Calculated properties

Crystal	System	Theory	Remark	Result
bare TiN(100)	MoO2Cl2 adsorbed on a full inhibitor layer of 1,3-dimethylimidazol-2-ylidene (bound by IMe → C5H7N2* + ½ H2; 3.4 per nm²), less one molecule per cell,, 1.78 nm² cell, gas at 10 Pa	transition-state theory on rev-vdW-DF2//r2SCAN+rVV10	not checked against measurements; its electronic state is in doubt; with estimated vibrations	log10 θ$_{mol}$,eq (fractional, non-reactive) at 400 °C 0.0
clean ruthenium (0001) surface	tricarbonyl(trimethylenemethane)ruthenium adsorbed on a full inhibitor layer of trimethoxy(propyl)silane (bound by Si(nPr)(OMe)3 → SiC6H15O3* + ½ H2; 1.9 per nm²), less one molecule per cell,, 1.57 nm² cell, gas at 10 Pa	transition-state theory on rev-vdW-DF2//r2SCAN+rVV10	not checked against measurements; with estimated vibrations	log10 θ$_{mol}$,eq (fractional, non-reactive) at 250 °C -6.0